DFT results

r2SCAN meta-GGA gives SrLu₂O₄ (space group Pnma) a phonon contribution to the Helmholtz free energy (T = 50 K) of 53 meV/atom, a phonon contribution to the Helmholtz free energy (T = 100 K) of 50 meV/atom, a phonon contribution to the Helmholtz free energy (T = 200 K) of 39 meV/atom, a phonon contribution to the Helmholtz free energy (T = 298 K) of 18 meV/atom, a phonon contribution to the Helmholtz free energy (T = 600 K) of -83 meV/atom and a phonon contribution to the Helmholtz free energy (T = 1000 K) of -275 meV/atom.

r2SCAN+U gives NiAuF₆ (space group R3̄) a phonon contribution to the Helmholtz free energy (T = 50 K) of 51 meV/atom, a phonon contribution to the Helmholtz free energy (T = 100 K) of 49 meV/atom, a phonon contribution to the Helmholtz free energy (T = 200 K) of 37 meV/atom, a phonon contribution to the Helmholtz free energy (T = 298 K) of 15 meV/atom, a phonon contribution to the Helmholtz free energy (T = 600 K) of -88 meV/atom and a phonon contribution to the Helmholtz free energy (T = 1000 K) of -283 meV/atom.

r2SCAN+rVV10 gives Cs3Sc2Cl9 (space group R-3c) a phonon contribution to the Helmholtz free energy (T = 50 K) of 26 meV/atom, a phonon contribution to the Helmholtz free energy (T = 100 K) of 20 meV/atom, a phonon contribution to the Helmholtz free energy (T = 200 K) of -5 meV/atom, a phonon contribution to the Helmholtz free energy (T = 298 K) of -42 meV/atom, a phonon contribution to the Helmholtz free energy (T = 600 K) of -196 meV/atom and a phonon contribution to the Helmholtz free energy (T = 1000 K) of -459 meV/atom.

r2SCAN meta-GGA predicts that Sr₂Bi₂O₂Se₃ (space group C2/m) has a phonon contribution to the Helmholtz free energy (T = 50 K) of 30 meV/atom, a phonon contribution to the Helmholtz free energy (T = 100 K) of 24 meV/atom, a phonon contribution to the Helmholtz free energy (T = 200 K) of 0.0 meV/atom, a phonon contribution to the Helmholtz free energy (T = 298 K) of -34 meV/atom, a phonon contribution to the Helmholtz free energy (T = 600 K) of -182 meV/atom and a phonon contribution to the Helmholtz free energy (T = 1000 K) of -437 meV/atom.

r2SCAN meta-GGA predicts that BiTiNbO6 (space group P1) has a phonon contribution to the Helmholtz free energy (T = 50 K) of 64 meV/atom, a phonon contribution to the Helmholtz free energy (T = 100 K) of 62 meV/atom, a phonon contribution to the Helmholtz free energy (T = 200 K) of 52 meV/atom, a phonon contribution to the Helmholtz free energy (T = 298 K) of 34 meV/atom, a phonon contribution to the Helmholtz free energy (T = 600 K) of -57 meV/atom and a phonon contribution to the Helmholtz free energy (T = 1000 K) of -234 meV/atom.

r2SCAN+rVV10 predicts that Cu₂MgGeTe₄ (space group I4̄2m) has a phonon contribution to the Helmholtz free energy (T = 50 K) of 24 meV/atom, a phonon contribution to the Helmholtz free energy (T = 100 K) of 18 meV/atom, a phonon contribution to the Helmholtz free energy (T = 200 K) of -7 meV/atom, a phonon contribution to the Helmholtz free energy (T = 298 K) of -43 meV/atom, a phonon contribution to the Helmholtz free energy (T = 600 K) of -197 meV/atom and a phonon contribution to the Helmholtz free energy (T = 1000 K) of -462 meV/atom.

r2SCAN+U+rVV10 predicts that Na3MoCl6 (space group P-31c) has a phonon contribution to the Helmholtz free energy (T = 50 K) of 30 meV/atom, a phonon contribution to the Helmholtz free energy (T = 100 K) of 26 meV/atom, a phonon contribution to the Helmholtz free energy (T = 200 K) of 6 meV/atom, a phonon contribution to the Helmholtz free energy (T = 298 K) of -25 meV/atom, a phonon contribution to the Helmholtz free energy (T = 600 K) of -163 meV/atom and a phonon contribution to the Helmholtz free energy (T = 1000 K) of -406 meV/atom.

r2SCAN+rVV10 predicts that SiSe (space group Cmc2₁) has a phonon contribution to the Helmholtz free energy (T = 50 K) of 45 meV/atom, a phonon contribution to the Helmholtz free energy (T = 100 K) of 41 meV/atom, a phonon contribution to the Helmholtz free energy (T = 200 K) of 23 meV/atom, a phonon contribution to the Helmholtz free energy (T = 298 K) of -4 meV/atom, a phonon contribution to the Helmholtz free energy (T = 600 K) of -125 meV/atom and a phonon contribution to the Helmholtz free energy (T = 1000 K) of -344 meV/atom.

r2SCAN+U gives Ca₂NiTiO₆ (space group R3̄) a phonon contribution to the Helmholtz free energy (T = 50 K) of 66 meV/atom, a phonon contribution to the Helmholtz free energy (T = 100 K) of 65 meV/atom, a phonon contribution to the Helmholtz free energy (T = 200 K) of 57 meV/atom, a phonon contribution to the Helmholtz free energy (T = 298 K) of 42 meV/atom, a phonon contribution to the Helmholtz free energy (T = 600 K) of -41 meV/atom and a phonon contribution to the Helmholtz free energy (T = 1000 K) of -207 meV/atom.

r2SCAN meta-GGA gives KLiSe (space group P4/nmm) a phonon contribution to the Helmholtz free energy (T = 50 K) of 32 meV/atom, a phonon contribution to the Helmholtz free energy (T = 100 K) of 28 meV/atom, a phonon contribution to the Helmholtz free energy (T = 200 K) of 8 meV/atom, a phonon contribution to the Helmholtz free energy (T = 298 K) of -22 meV/atom, a phonon contribution to the Helmholtz free energy (T = 600 K) of -157 meV/atom and a phonon contribution to the Helmholtz free energy (T = 1000 K) of -395 meV/atom.

r2SCAN meta-GGA gives LiAl(CN₂)₂ (space group Pbcn) a phonon contribution to the Helmholtz free energy (T = 50 K) of 115 meV/atom, a phonon contribution to the Helmholtz free energy (T = 100 K) of 115 meV/atom, a phonon contribution to the Helmholtz free energy (T = 200 K) of 110 meV/atom, a phonon contribution to the Helmholtz free energy (T = 298 K) of 99 meV/atom, a phonon contribution to the Helmholtz free energy (T = 600 K) of 37 meV/atom and a phonon contribution to the Helmholtz free energy (T = 1000 K) of -94 meV/atom.

r2SCAN meta-GGA predicts that Er3Cu4Si4 (space group Immm) has a phonon contribution to the Helmholtz free energy (T = 50 K) of 35 meV/atom, a phonon contribution to the Helmholtz free energy (T = 100 K) of 32 meV/atom, a phonon contribution to the Helmholtz free energy (T = 200 K) of 15 meV/atom, a phonon contribution to the Helmholtz free energy (T = 298 K) of -13 meV/atom, a phonon contribution to the Helmholtz free energy (T = 600 K) of -139 meV/atom and a phonon contribution to the Helmholtz free energy (T = 1000 K) of -366 meV/atom.

r2SCAN meta-GGA predicts that Lu₂ZnO₄ (space group C2/m) has a phonon contribution to the Helmholtz free energy (T = 50 K) of 57 meV/atom, a phonon contribution to the Helmholtz free energy (T = 100 K) of 55 meV/atom, a phonon contribution to the Helmholtz free energy (T = 200 K) of 43 meV/atom, a phonon contribution to the Helmholtz free energy (T = 298 K) of 23 meV/atom, a phonon contribution to the Helmholtz free energy (T = 600 K) of -77 meV/atom and a phonon contribution to the Helmholtz free energy (T = 1000 K) of -265 meV/atom.

r2SCAN+U+rVV10 gives NiSn₂F₆ (space group P3̄) a phonon contribution to the Helmholtz free energy (T = 50 K) of 39 meV/atom, a phonon contribution to the Helmholtz free energy (T = 100 K) of 36 meV/atom, a phonon contribution to the Helmholtz free energy (T = 200 K) of 19 meV/atom, a phonon contribution to the Helmholtz free energy (T = 298 K) of -8 meV/atom, a phonon contribution to the Helmholtz free energy (T = 600 K) of -130 meV/atom and a phonon contribution to the Helmholtz free energy (T = 1000 K) of -352 meV/atom.

r2SCAN+rVV10 predicts that Rb₂TiP₂ (space group Ibam) has a phonon contribution to the Helmholtz free energy (T = 50 K) of 30 meV/atom, a phonon contribution to the Helmholtz free energy (T = 100 K) of 24 meV/atom, a phonon contribution to the Helmholtz free energy (T = 200 K) of 0.0 meV/atom, a phonon contribution to the Helmholtz free energy (T = 298 K) of -35 meV/atom, a phonon contribution to the Helmholtz free energy (T = 600 K) of -183 meV/atom and a phonon contribution to the Helmholtz free energy (T = 1000 K) of -439 meV/atom.

r2SCAN+U gives BaMo3(BO3)4 (space group C2) a phonon contribution to the Helmholtz free energy (T = 50 K) of 96 meV/atom, a phonon contribution to the Helmholtz free energy (T = 100 K) of 94 meV/atom, a phonon contribution to the Helmholtz free energy (T = 200 K) of 87 meV/atom, a phonon contribution to the Helmholtz free energy (T = 298 K) of 73 meV/atom, a phonon contribution to the Helmholtz free energy (T = 600 K) of 1 meV/atom and a phonon contribution to the Helmholtz free energy (T = 1000 K) of -145 meV/atom.

r2SCAN meta-GGA gives K₂LiBO₃ (space group C2) a phonon contribution to the Helmholtz free energy (T = 50 K) of 77 meV/atom, a phonon contribution to the Helmholtz free energy (T = 100 K) of 75 meV/atom, a phonon contribution to the Helmholtz free energy (T = 200 K) of 63 meV/atom, a phonon contribution to the Helmholtz free energy (T = 298 K) of 44 meV/atom, a phonon contribution to the Helmholtz free energy (T = 600 K) of -48 meV/atom and a phonon contribution to the Helmholtz free energy (T = 1000 K) of -223 meV/atom.

r2SCAN meta-GGA predicts that BaRhGe₃ (space group I4mm) has a phonon contribution to the Helmholtz free energy (T = 50 K) of 24 meV/atom, a phonon contribution to the Helmholtz free energy (T = 100 K) of 19 meV/atom, a phonon contribution to the Helmholtz free energy (T = 200 K) of -3 meV/atom, a phonon contribution to the Helmholtz free energy (T = 298 K) of -37 meV/atom, a phonon contribution to the Helmholtz free energy (T = 600 K) of -186 meV/atom and a phonon contribution to the Helmholtz free energy (T = 1000 K) of -443 meV/atom.

r2SCAN meta-GGA gives Sm₂Sn₂O₇ (space group Fd3̄m) a phonon contribution to the Helmholtz free energy (T = 50 K) of 63 meV/atom, a phonon contribution to the Helmholtz free energy (T = 100 K) of 61 meV/atom, a phonon contribution to the Helmholtz free energy (T = 200 K) of 51 meV/atom, a phonon contribution to the Helmholtz free energy (T = 298 K) of 34 meV/atom, a phonon contribution to the Helmholtz free energy (T = 600 K) of -56 meV/atom and a phonon contribution to the Helmholtz free energy (T = 1000 K) of -232 meV/atom.

r2SCAN meta-GGA predicts that arsenopyrite-type FeAsSe has a phonon contribution to the Helmholtz free energy (T = 50 K) of 42 meV/atom, a phonon contribution to the Helmholtz free energy (T = 100 K) of 40 meV/atom, a phonon contribution to the Helmholtz free energy (T = 200 K) of 29 meV/atom, a phonon contribution to the Helmholtz free energy (T = 298 K) of 7 meV/atom, a phonon contribution to the Helmholtz free energy (T = 600 K) of -101 meV/atom and a phonon contribution to the Helmholtz free energy (T = 1000 K) of -303 meV/atom.

r2SCAN meta-GGA predicts that Ge₃O₄ (space group Pbam) has a phonon contribution to the Helmholtz free energy (T = 50 K) of 64 meV/atom, a phonon contribution to the Helmholtz free energy (T = 100 K) of 62 meV/atom, a phonon contribution to the Helmholtz free energy (T = 200 K) of 53 meV/atom, a phonon contribution to the Helmholtz free energy (T = 298 K) of 36 meV/atom, a phonon contribution to the Helmholtz free energy (T = 600 K) of -52 meV/atom and a phonon contribution to the Helmholtz free energy (T = 1000 K) of -225 meV/atom.

r2SCAN+rVV10 predicts that PdB₂S₄O₁₆ (space group P1̄) has a phonon contribution to the Helmholtz free energy (T = 50 K) of 108 meV/atom, a phonon contribution to the Helmholtz free energy (T = 100 K) of 107 meV/atom, a phonon contribution to the Helmholtz free energy (T = 200 K) of 99 meV/atom, a phonon contribution to the Helmholtz free energy (T = 298 K) of 87 meV/atom, a phonon contribution to the Helmholtz free energy (T = 600 K) of 21 meV/atom and a phonon contribution to the Helmholtz free energy (T = 1000 K) of -116 meV/atom.

r2SCAN meta-GGA gives BaTe2O6 (space group Cmcm) a phonon contribution to the Helmholtz free energy (T = 50 K) of 63 meV/atom, a phonon contribution to the Helmholtz free energy (T = 100 K) of 60 meV/atom, a phonon contribution to the Helmholtz free energy (T = 200 K) of 48 meV/atom, a phonon contribution to the Helmholtz free energy (T = 298 K) of 28 meV/atom, a phonon contribution to the Helmholtz free energy (T = 600 K) of -69 meV/atom and a phonon contribution to the Helmholtz free energy (T = 1000 K) of -254 meV/atom.

r2SCAN meta-GGA gives NbNiB2 (space group Pnma) a phonon contribution to the Helmholtz free energy (T = 50 K) of 75 meV/atom, a phonon contribution to the Helmholtz free energy (T = 100 K) of 74 meV/atom, a phonon contribution to the Helmholtz free energy (T = 200 K) of 68 meV/atom, a phonon contribution to the Helmholtz free energy (T = 298 K) of 55 meV/atom, a phonon contribution to the Helmholtz free energy (T = 600 K) of -20 meV/atom and a phonon contribution to the Helmholtz free energy (T = 1000 K) of -173 meV/atom.